Calculated properties

1. tetragonal lanthanum copper oxide (La4Cu2O) (I4/mmm, no. 139), (100)-oriented surface, 4.9 Å film: r²SCAN density of states within about 0.2 eV of the Fermi level 1.170 states/eV per atom
2. MgHfAs2 (R-3m): rev-vdW-DF2 density of states within about 0.2 eV of the Fermi level 0.193 states/eV per atom, mean Fermi velocity 6.079 10⁵ m/s
3. tetragonal Ag-Sn compound Ag4Sn(110) surface (I4/m, no. 87), 4.6 Å film: MS-PBEl (remark: doubtful) density of states within about 0.2 eV of the Fermi level 0.429 states/eV per atom
4. rhombohedral lanthanum gold aluminum germanide (La2AuAl6Ge4) (R-3m, no. 166), (10-11)-oriented surface, 11.0 Å film: GGA-PBEsol (remark: doubtful) density of states within about 0.2 eV of the Fermi level 0.369 states/eV per atom
5. V3Rh7 (C2/m), (110) surface, 14.5 Å film: HSEsol density of states within about 0.2 eV of the Fermi level 0.557 states/eV per atom
6. tetragonal hafnium iron nickel silicide (HfFeNiSi2) (I-4m2, no. 119), (100)-oriented surface, 7.4 Å film: BEEF-vdW density of states within about 0.2 eV of the Fermi level 0.822 states/eV per atom, spin polarisation near the Fermi level 11.30 %, largest spin moment on one atom 1.154 μB
7. scandium tantalum niobium carbide (Sc3Ta2NbC6), thin film exposing the (010) face, about 14 Å thick ({11-20} on the underlying hexagonal axes), with Hf for the outermost Sc: r²SCAN density of states within about 0.2 eV of the Fermi level 0.253 states/eV per atom
8. orthorhombic ytterbium cerium selenide (YbCeSe3) (Cmcm, no. 63): GGA-PBEsol (remark: doubtful) density of states within about 0.2 eV of the Fermi level 4.093 states/eV per atom
9. hexagonal Sc-Pt-Ga compound Sc3Pt2Ga3(10-10) surface (P-62m, no. 189), 12.2 Å film: HSE12 density of states within about 0.2 eV of the Fermi level 0.358 states/eV per atom
10. LaY2Sc2 (P4/mbm), (101) surface, 11.5 Å film: AM05 density of states within about 0.2 eV of the Fermi level 1.723 states/eV per atom
11. tetragonal Ba-Ga compound Ba5Ga(110) surface (P4/mmm, no. 123), 11.7 Å film: r²SCAN density of states within about 0.2 eV of the Fermi level 1.524 states/eV per atom
12. palladium tin selenide (PdSnSe2), thin film exposing the (11-20) face, about 8 Å thick (on the ordered crystal's own axes): mBEEF density of states within about 0.2 eV of the Fermi level 0.612 states/eV per atom